* Mg₂YAu (Cmcm, #63): BEEF-vdW calculated band gap 0.00 eV
* WFePd₆ (P4/mmm, #123), Cu atom occupying a Fe lattice site, 1 of 4 replaced: r2SCAN lattice constant a 3.888 Å, lattice constant c 7.746 Å, mean distance from the doped site to its 12 nearest neighbours 2.777 Å, change in volume per atom -0.135 %